A nanosheet of WMo4S4Se6 was studied in DFT-PBEsol (remark: doubtful), where its electron affinity equals 3.99 eV. A sheet of V2Sn3S10 (space group C2/m) (1 layer) was studied in HSE06+D3(BJ) (remark: doubtful: the cells may be in different spin or electronic states, so their differences needn't come from the stated change), where its electron affinity equals 6.22 eV. The (11-20) surface plane of CdZn4Se4Te (space group No. 160) (6.1 Å thick film) was studied in DFT-PBEsol, where its electron affinity equals 3.79 eV. Within DFT (LDA), the (110) surface plane of chalcopyrite CdSnSb2 (13.8 Å thick film) is found to have an electron affinity of 4.46 eV. The (11-20) surface plane of Zn4SSe3 (space group No. 156) (5.9 Å thick film) was studied in DFT-HSE06, where its electron affinity equals 3.22 eV. Within HISS, the (010) surface plane of ScInAlN3 (space group No. 15) (14.0 Å thick film) is found to have an electron affinity of 4.26 eV. Within HSEsol, the (110) surface plane of Mg2Cr2O7 (space group No. 12) (9.9 Å thick film) is found to have an electron affinity of 4.24 eV. The (010) surface plane of CdSnO3 (space group No. 11) (9.8 Å thick film) was studied in HSEsol, where its electron affinity equals 4.61 eV.